{"formula": "Mo(110)-(2×1)-O (θ = 1/2, 3-fold hollow sites)", "case": "C atom (bonded to H, 2 C and Hf; one of 10 alike) of intact adsorbed HfCp2Me2, adsorbed at a surface density of 0.89 × 10¹⁴ per cm²", "xc": "r²SCAN ΔSCF on r²SCAN+rVV10 geometries", "remark": "not checked against measurements; at best metastable, as a reacted form is lower; the hole is probably overscreened in this small cell; a charge-transfer final state, so the main line may lie higher", "core-level C 1s binding-energy shift (relative to C bonded to H, 2 C and Hf in gaseous HfCp2Me2, after adding the adsorbate-free surface's work function) [eV]": 0.33, "final-state (screening) part of the C 1s shift (relative to C bonded to H, 2 C and Hf in gaseous HfCp2Me2, after adding the adsorbate-free surface's work function) [eV]": -1.49}
{"formula": "glassy HfAl2O5", "case": "reaction Al-O + NH3 → Al-NH2 + H-O of one molecule with one Al-O bond, scission of a representative 1.82 Å bond, with 5 O around the attacked aluminum and 3 Al around the leaving oxygen, whose other bonds lie 98° and 132° from it", "xc": "PBE0-D3(BJ) on r²SCAN+rVV10 geometries", "remark": "not checked against measurements; a learned potential made the glass; other bonds change too; the search is unsure in glasses with a metal", "pre-reactive complex energy relative to the separated reactants (free molecule and empty glass) [eV]": 1.20}
{"formula": "amorphous In-Ga oxide (In:Ga = 3:1)", "case": "In atom (bonded to 6 O at 2.05 to 2.44 Å), defect-free, quenched sample 1", "xc": "LAK on r²SCAN geometries", "remark": "such values missed their lab check, which had only other elements; a learned potential made the glass", "¹¹⁵In quadrupolar coupling constant C_Q [MHz]": -289}
{"formula": "Σ99 (557)[1-10] symmetric tilt grain boundary in diamond-cubic Si", "xc": "r²SCAN", "remark": "not checked against measurements; a lower structure may exist; may depend on the cell's size", "work of separation [J m-2]": 2.68}